Simulation summary

| Compound | Case | Theory | Remark | Segregation energy from its most stable site in bulk Mo (negative if bound) [eV] |
|---|---|---|---|---|
| carbon interstitial impurity at the Σ75 asymmetric boundary in bcc molybdenum ((3 $\bar{4}$ 0)/(2 $\bar{1}$1 10), 52.2° misorientation) | site ranked 102 of 140 by stability with a machine-learned interatomic potential (1 = most stable), 0.67 solute atoms/nm² | DFT (r2SCAN) | not checked against measurements | -0.40 |